Calculated properties

We ran r2SCAN on the [111] asymmetric tilt GB, 8.9°, (0 1 1̄)/(1 5 6̄), in fcc Cu (remark: a lower structure may exist; may depend on the cell's size) and found that its maximum interstitial hole radius, hole centre to nearest atom centre is 1.93 angstrom.

We ran r2SCAN on the Σ9 (7 7 10)/(-1 -1 14)[1-10] asymmetric tilt grain boundary in bcc Ta (remark: may depend on the cell's size) and found that its distance from the center of the largest interstitial hole to the nearest nucleus is 2.19 angstrom.

When the Σ17 (410)[001] symmetric tilt grain boundary in rutile TiO2 is calculated with r2SCAN (remark: may depend on the cell's size), the distance from the center of the largest interstitial hole to the nearest nucleus is 2.40 angstrom.

We ran r2SCAN on the Σ33 (441)[1-10] symmetric tilt grain boundary in CsCl-type RhAl and found that its distance from the center of the largest interstitial hole to the nearest nucleus is 2.19 angstrom.

We ran r2SCAN on the twin boundary on the (431) plane in C11b MoSi₂ and found that its distance from the center of the largest interstitial hole to the nearest nucleus is 2.23 angstrom.

When the Σ43 (761)[-111] symmetric tilt grain boundary in fcc Al is calculated with r2SCAN, the distance from the center of the largest interstitial hole to the nearest nucleus is 2.15 angstrom.

We ran r2SCAN on the [111] asymmetric tilt GB, 8.9°, (0 1 1̄)/(1 5 6̄), in fcc Rh (remark: a lower structure may exist) and found that its maximum interstitial hole radius, hole centre to nearest atom centre is 2.07 angstrom.

We ran r2SCAN on a (213̄1) twin boundary in TiB₂ with the AlB₂ structure and found that its distance from the center of the largest interstitial hole to the nearest nucleus is 1.96 angstrom.

When the Σ53 (720)[001] symmetric tilt grain boundary in fcc Ir is calculated with r2SCAN, the distance from the center of the largest interstitial hole to the nearest nucleus is 2.32 angstrom.

When a (325̄1) twin boundary in MoP with the WC structure is calculated with r2SCAN, the distance from the center of the largest interstitial hole to the nearest nucleus is 2.27 angstrom.

When the symmetric Σ17 [11̄0] tilt boundary on (223) in NiAl with the CsCl structure is calculated with r2SCAN (remark: may depend on the cell's size), the distance from the center of the largest interstitial hole to the nearest nucleus is 2.04 angstrom.

When the asymmetric 54.0° grain boundary (-2 -11 8)/(-4 -1 2) (Σ63) in bcc Mo is calculated with r2SCAN, the maximum interstitial hole radius, hole centre to nearest atom centre is 2.14 angstrom.

When the asymmetric 44.4° grain boundary (1 -11 5)/(-1 -1 1) (Σ21) in L12 Al3Sc is calculated with r2SCAN, the maximum interstitial hole radius, hole centre to nearest atom centre is 2.34 angstrom.

We ran r2SCAN on the asymmetric 22.6° grain boundary (13 -11 3)/(7 13 -9) (Σ13) in fluorite NiSi2 and found that its maximum interstitial hole radius, hole centre to nearest atom centre is 2.42 angstrom.

When the Σ13 (320)[001] symmetric tilt grain boundary in rock-salt MgO is calculated with r2SCAN, the distance from the center of the largest interstitial hole to the nearest nucleus is 2.20 angstrom.

We ran r2SCAN on the Σ5 (210)[001] symmetric tilt grain boundary in diamond-cubic C and found that its distance from the center of the largest interstitial hole to the nearest nucleus is 1.66 angstrom.